Simulation summary

With r2SCAN+U+rVV10, we obtain for NaCd2MnBr8 [#10] a hole mass (at 17° from the normal to the bc plane) of 2.6 m_e, a hole mass (at 17° from c) of 6.8 m_e and a hole mass (along b) of 10 m_e.

With r2SCAN+rVV10, we obtain for Y6IrBr10 [#2] a hole mass (at 4° from c) of 0.62 m_e, a hole mass (at 15° from [1−10]) of 3.0 m_e and a hole mass (at 23° from the normal to the bc plane) of 5.8 m_e.

With r2SCAN+rVV10, we obtain for Cs2RbGe2Cl7 [C2/m] a hole mass (along a) of 0.25 m_e, a hole mass (along b) of 0.26 m_e and a hole mass (normal to the ab plane) of 14 m_e.

Calculations on Li2BaNb2O7 [C2/m] with r²SCAN yield a hole mass (along b) of 2.1 m_e, a hole mass (along a) of 2.2 m_e and a hole mass (normal to the ab plane) of 13 m_e.

Calculations on C11H14OS [#2] with r2SCAN+rVV10 yield a hole mass (along a) of 1.5 m_e and a hole mass (at 2° from the normal to the ac plane) of 5.4 m_e.

With r2SCAN+rVV10, we obtain for K3Mg2SnCl9 [#164] a hole mass (in the ab plane) of 1.8 m_e and a hole mass (along c) of 36 m_e.

Calculations on Tl2UF6 [Immm] with r2SCAN+U yield a hole mass (along a) of 4.7 m_e, a hole mass (along c) of 8.5 m_e and a hole mass (along b) of 9.1 m_e.

With r²SCAN, we obtain for K5NpO4(O2)2 [#82] a hole mass (in the ab plane) of 25 m_e and a hole mass (along c) of 18 m_e.